Computed values

AlTiHf2C (P4/mmm, tetragonal) was studied in r²SCAN, where its Im ε_inter at ħω = 0.5 eV equals 30, its Im ε_inter at ħω = 0.75 eV equals 26, its Im ε_inter at ħω = 1 eV equals 18, its Im ε_inter at ħω = 1.25 eV equals 15, its Im ε_inter at ħω = 1.5 eV equals 13 and its Im ε_inter at ħω = 2 eV equals 15.
In2AuBaSi (I4mm, tetragonal) was studied in r²SCAN, where its Im ε_inter at ħω = 3 eV equals 16 and its Im ε_inter at ħω = 5 eV equals 5.1.
Within r²SCAN, Zn3Pd4La2Ge (P-4m2, tetragonal) is found to have an Im ε_inter at ħω = 3 eV of 9.4 and an Im ε_inter at ħω = 5 eV of 5.8.
Within r²SCAN, Mg2Ni3P (R-3m) is found to have an Im ε_inter at ħω = 3 eV of 11 and an Im ε_inter at ħω = 5 eV of 6.6.
Within r²SCAN+rVV10, La2RhTe (R-3m) is found to have an Im ε_inter at ħω = 3 eV of 13 and an Im ε_inter at ħω = 5 eV of 9.1.
BeCoNpP2 (I-4m2, tetragonal) was studied in r²SCAN, where its Im ε_inter at ħω = 3 eV equals 11 and its Im ε_inter at ħω = 5 eV equals 9.8.
Within r²SCAN, AlWCo2 (P4/mmm, tetragonal) is found to have an Im ε_inter at ħω = 3 eV of 18 and an Im ε_inter at ħω = 5 eV of 13.
IrMgSc (I4mm, tetragonal) was studied in r²SCAN, where its Im ε_inter at ħω = 0.5 eV equals 47, its Im ε_inter at ħω = 0.75 eV equals 69, its Im ε_inter at ħω = 1 eV equals 58, its Im ε_inter at ħω = 1.25 eV equals 37, its Im ε_inter at ħω = 1.5 eV equals 24 and its Im ε_inter at ħω = 2 eV equals 13.
Within r²SCAN, ordered CuIn1.5Ga4.5 (Immm, orthorhombic) is found to have an Im ε_inter at ħω = 3 eV of 9.5 and an Im ε_inter at ħω = 5 eV of 2.8.
Within r²SCAN, ordered Y3CTe0.5Se1.5 (C2/m, monoclinic) is found to have an Im ε_inter at ħω = 0.5 eV of 11, an Im ε_inter at ħω = 0.75 eV of 7.0, an Im ε_inter at ħω = 1 eV of 11, an Im ε_inter at ħω = 1.25 eV of 6.0, an Im ε_inter at ħω = 1.5 eV of 3.6 and an Im ε_inter at ħω = 2 eV of 4.6.
Sr2Au4In3Bi (P-4m2) was studied in r²SCAN, where its Im ε_inter at ħω = 3 eV equals 8.8 and its Im ε_inter at ħω = 5 eV equals 6.1.
TiWRe (Cmcm) was studied in r²SCAN, where its Im ε_inter at ħω = 3 eV equals 22 and its Im ε_inter at ħω = 5 eV equals 21.
PdRhZr4 (P4/mmm, tetragonal) was studied in r²SCAN, where its Im ε_inter at ħω = 0.5 eV equals 67, its Im ε_inter at ħω = 0.75 eV equals 44, its Im ε_inter at ħω = 1 eV equals 37, its Im ε_inter at ħω = 1.25 eV equals 31, its Im ε_inter at ħω = 1.5 eV equals 29 and its Im ε_inter at ħω = 2 eV equals 30.
Within r²SCAN, AgPd2Si4 (R-3m, rhombohedral) is found to have an Im ε_inter at ħω = 0.5 eV of 35, an Im ε_inter at ħω = 0.75 eV of 24, an Im ε_inter at ħω = 1 eV of 21, an Im ε_inter at ħω = 1.25 eV of 23, an Im ε_inter at ħω = 1.5 eV of 23 and an Im ε_inter at ħω = 2 eV of 16.
Ir3Ni2Sr (P6/mmm, hexagonal) was studied in r²SCAN, where its Im ε_inter at ħω = 0.5 eV equals 91, its Im ε_inter at ħω = 0.75 eV equals 65, its Im ε_inter at ħω = 1 eV equals 62, its Im ε_inter at ħω = 1.25 eV equals 41, its Im ε_inter at ħω = 1.5 eV equals 36 and its Im ε_inter at ħω = 2 eV equals 30.
Within r²SCAN, Rh2NiHf (P4/mmm, tetragonal) is found to have an Im ε_inter at ħω = 3 eV of 26 and an Im ε_inter at ħω = 5 eV of 9.3.
Au9Pt3Sr (C2/m, monoclinic) was studied in r²SCAN, where its Im ε_inter at ħω = 0.5 eV equals 47, its Im ε_inter at ħω = 0.75 eV equals 40, its Im ε_inter at ħω = 1 eV equals 36, its Im ε_inter at ħω = 1.25 eV equals 31, its Im ε_inter at ħω = 1.5 eV equals 25 and its Im ε_inter at ħω = 2 eV equals 18.
Within r²SCAN, ZnAg4 (Immm, orthorhombic) is found to have an Im ε_inter at ħω = 0.5 eV of 10, an Im ε_inter at ħω = 0.75 eV of 5.5, an Im ε_inter at ħω = 1 eV of 9.6, an Im ε_inter at ħω = 1.25 eV of 6.1, an Im ε_inter at ħω = 1.5 eV of 3.9 and an Im ε_inter at ħω = 2 eV of 2.9.
Within r²SCAN, AuHf3 (Pm-3n, cubic) is found to have an Im ε_inter at ħω = 0.5 eV of 53, an Im ε_inter at ħω = 0.75 eV of 35, an Im ε_inter at ħω = 1 eV of 40, an Im ε_inter at ħω = 1.25 eV of 40, an Im ε_inter at ħω = 1.5 eV of 37 and an Im ε_inter at ħω = 2 eV of 35.
Within r²SCAN, IrLaCaGe2 (C2/m, monoclinic) is found to have an Im ε_inter at ħω = 3 eV of 10 and an Im ε_inter at ħω = 5 eV of 8.6.
Within r²SCAN, Cr4GaMnS8 (F-43m, cubic) is found to have an Im ε_inter at ħω = 3 eV of 5.5 and an Im ε_inter at ħω = 5 eV of 8.6.
Ag8Te (I4/mmm, tetragonal) was studied in r²SCAN, where its Im ε_inter at ħω = 0.5 eV equals 57, its Im ε_inter at ħω = 0.75 eV equals 41, its Im ε_inter at ħω = 1 eV equals 44, its Im ε_inter at ħω = 1.25 eV equals 37, its Im ε_inter at ħω = 1.5 eV equals 27 and its Im ε_inter at ħω = 2 eV equals 14.
Within r²SCAN, Co6MgP4 (P-6m2, hexagonal) is found to have an Im ε_inter at ħω = 0.5 eV of 32, an Im ε_inter at ħω = 0.75 eV of 29, an Im ε_inter at ħω = 1 eV of 32, an Im ε_inter at ħω = 1.25 eV of 30, an Im ε_inter at ħω = 1.5 eV of 23 and an Im ε_inter at ħω = 2 eV of 21.
Cu4Zr2YGe4 (Immm, orthorhombic) was studied in r²SCAN, where its Im ε_inter at ħω = 3 eV equals 18 and its Im ε_inter at ħω = 5 eV equals 11.